Computed values

crystal	case	functional	remark	highest occupied level relative to that of the polar Pca2_1 film, aligned at the anions [eV]	conduction band edge relative to that of the polar Pca21 film, with levels aligned at the anions [eV]
oxygen-deficient ferroelectric o-phase HfO2 (Pca2_1), uncompensated, O-site vacancy fraction 3.12%	clamped to the polar phase's (001) plane at +2% biaxial strain, in its own lowest orientation, Hf32O62 cell	HSE06 on r2SCAN+rVV10 geometries	not checked against measurements	-0.04	-0.03
monoclinic P21/c Hf0.5Zr0.5O2 with 3.12% cation-site Sr doping and 1.56% of O sites vacant for charge compensation	clamped to the polar phase's (001) plane at -2% biaxial strain, in its own lowest orientation, one quasi-random Zr16Hf15SrO63 cell	HSE06 on r2SCAN+rVV10 geometries	not checked against measurements	-0.05	0.05
polar orthorhombic (Pca21) HfO2 with La on 6.25% of the cation sites and Ta on 6.25% of the cation sites	clamped to the polar phase's (001) plane at +2% biaxial strain, in its own lowest orientation, one quasi-random Hf28La2Ta2O64 cell	HSE06 on r2SCAN+rVV10 geometries	not checked against measurements	0.01	0.00
Ti:HfO2 in the non-polar Pbcn phase, 12.5% Ti on cation sites	clamped to the polar phase's (001) plane at -2% biaxial strain, in its own lowest orientation, one quasi-random Hf28Ti4O64 cell	HSE06 on r2SCAN+rVV10 geometries	not checked against measurements	-0.44	0.01
polar orthorhombic (Pca21) Hf0.5Zr0.5O2 with Mg on 6.25% of the cation sites and compensating vacancies on 3.12% of the O sites	clamped to the polar phase's (001) plane at +2% biaxial strain, in its own lowest orientation, one quasi-random Hf15Zr15Mg2O62 cell	HSE06 on r2SCAN+rVV10 geometries	not checked against measurements	-0.02	0.00
antipolar orthorhombic (Pbca) ZrO2 co-doped with 6.25 cat.% La and 6.25 cat.% Ta	clamped to the polar phase's (001) plane at +2% biaxial strain, in its own lowest orientation, one quasi-random Zr28La2Ta2O64 cell	HSE06 on r2SCAN+rVV10 geometries	not checked against measurements	0.03	-0.24
tetragonal ZrO2 in P42/nmc with non-compensating O vacancies at 1.56% of the O sites	clamped to the polar phase's (111) plane at +2% biaxial strain, in its own lowest orientation, Zr32O63 cell	HSE06 on r2SCAN+rVV10 geometries	not checked against measurements	0.03	0.12
tetragonal (P42/nmc) Hf0.5Zr0.5O2 with Ca on 6.25% of the cation sites and compensating vacancies on 3.12% of the O sites	clamped to the polar phase's (001) plane at -2% biaxial strain, in its own lowest orientation, one quasi-random Hf15Zr15Ca2O62 cell	HSE06 on r2SCAN+rVV10 geometries	not checked against measurements; the tetragonal cell is distorted, and is tetragonal only on average	0.05	0.41
polar orthorhombic (Pca21) Hf0.5Zr0.5O2 with Ba on 3.12% of the cation sites and compensating vacancies on 1.56% of the O sites	clamped to the polar phase's (111) plane at -1% biaxial strain, in its own lowest orientation, one quasi-random Zr16Hf15BaO63 cell	HSE06 on r2SCAN+rVV10 geometries	not checked against measurements	0.00	0.00
HfO2 in the tetragonal P42/nmc structure with Nd replacing 6.25% of the cations, charge-balanced by vacancies on 1.56% of the O sites	clamped to the polar phase's (111) plane at -2% biaxial strain, in its own lowest orientation, one quasi-random Hf30Nd2O63 cell	HSE06 on r2SCAN+rVV10 geometries	not checked against measurements; the tetragonal cell is distorted, and is tetragonal only on average; 4f levels left out	0.01	0.58
polar orthorhombic (Pca21) HfO2 with Y on 6.25% of the cation sites and compensating vacancies on 1.56% of the O sites	clamped to the polar phase's (001) plane at 0% biaxial strain, in its own lowest orientation, one quasi-random Hf30Y2O63 cell	HSE06 on r2SCAN+rVV10 geometries	not checked against measurements	0.00	0.00
antipolar Pbca phase of HfO2 with La substituted on 6.25% of the cation sites and 1.56% of the O sites vacant for charge compensation	clamped to the polar phase's (001) plane at +1% biaxial strain, in its own lowest orientation, one quasi-random Hf30La2O63 cell	HSE06 on r2SCAN+rVV10 geometries	not checked against measurements	-0.03	0.17
polar orthorhombic (Pca21) Hf0.5Zr0.5O2 with Sr on 6.25% of the cation sites and compensating vacancies on 3.12% of the O sites	clamped to the polar phase's (001) plane at 0% biaxial strain, in its own lowest orientation, one quasi-random Hf15Zr15Sr2O62 cell	HSE06 on r2SCAN+rVV10 geometries	not checked against measurements	0.00	0.00
monoclinic P21/c HfO2 with 6.25% cation-site In doping and 1.56% of O sites vacant for charge compensation	clamped to the polar phase's (001) plane at +2% biaxial strain, in its own lowest orientation, one quasi-random Hf30In2O63 cell	HSE06 on r2SCAN+rVV10 geometries	not checked against measurements	0.10	0.04
Hf0.5Zr0.5O2 in the tetragonal P42/nmc structure with Ga replacing 12.5% of the cations, charge-balanced by vacancies on 3.12% of the O sites	clamped to the polar phase's (001) plane at 0% biaxial strain, in its own lowest orientation, one quasi-random Hf14Zr14Ga4O62 cell	HSE06 on r2SCAN+rVV10 geometries	not checked against measurements; the tetragonal cell is distorted, and is tetragonal only on average	-0.06	-0.10
Hf0.5Zr0.5O2 in the monoclinic P21/c structure with 1.56% O-site vacancies, uncompensated	clamped to the polar phase's (001) plane at 0% biaxial strain, in its own lowest orientation, one quasi-random Hf16Zr16O63 cell	HSE06 on r2SCAN+rVV10 geometries	not checked against measurements	-0.06	-0.09
tetragonal Hf0.5Zr0.5O2:La,Ta (P42/nmc, 6.25% La and 6.25% Ta relative to all cations)	clamped to the polar phase's (001) plane at -2% biaxial strain, in its own lowest orientation, one quasi-random Hf14Zr14La2Ta2O64 cell	HSE06 on r2SCAN+rVV10 geometries	not checked against measurements	-0.14	0.05
polar orthorhombic (Pca21) HfO2 with La on 12.5% of the cation sites and compensating vacancies on 3.12% of the O sites	clamped to the polar phase's (001) plane at 0% biaxial strain, in its own lowest orientation, one quasi-random Hf28La4O62 cell	HSE06 on r2SCAN+rVV10 geometries	not checked against measurements	0.00	0.00
m-phase Hf0.5Zr0.5O2 (P21/c) containing yttrium at 6.25% and tantalum at 6.25% of all cations	clamped to the polar phase's (001) plane at 0% biaxial strain, in its own lowest orientation, one quasi-random Hf14Zr14Y2Ta2O64 cell	HSE06 on r2SCAN+rVV10 geometries	not checked against measurements	-0.06	-0.17